## rhombohedral Cu₂Al₅ (R-3m, rhombohedral)
SCAN+rVV10 results
calculated bandgap energy: 0.0 eV